r2SCAN+rVV10 gives a single Rh adatom on clean TiC(100) a shortest interatomic distance to C at the equilibrium adsorption site (lowest in energy) of 2.09 Å, an elevation above the unadsorbed surface's outermost atom at the energetically lowest site of 1.61 Å, a Bader charge at the preferred adsorption site of -0.06 e and an abs(μ_spin) on the adatom (Hirshfeld, lowest site) of 0.00 Bohr magnetons. r2SCAN+rVV10 gives a single Mg atom adsorbed on graphene a d_min(adatom–C) at the saddle point of the lowest-energy hopping path of 3.69 Å, a transition-state height above the clean surface's topmost atom, for the lowest-barrier hop of 3.65 Å, a QTAIM (Bader) charge at the saddle point of the lowest-barrier hop of 0.06 e and an adatom local spin magnetic moment, magnitude, by Hirshfeld analysis at the saddle of the minimum-barrier hop of 0.00 Bohr magnetons.